According to r2SCAN, AlAs:O (F-43m, N_O = 3.4×10²⁰ cm⁻³, 1.56% of As sites) (regular array of uncharged dopant atoms, r2SCAN-optimized cell of the undoped host, site point group 3m, spin-orbit effects omitted) (remark: not checked against measurements) has a share of the conduction band edge on O of 0.4 % and a spin splitting of the conduction band edge (minority minus majority) of 0.020 eV.